{"formula": "Cr3Ni2C", "sg": "P4_132", "case": "(111) surface plane", "xc": "r2SCAN", "specific surface energy [J/m2]": 2.4}
{"formula": "epsilon-diiron nitride", "sg": "P-31m", "case": "(11-21) surface plane", "xc": "r2SCAN", "specific surface energy [J/m2]": 1.1}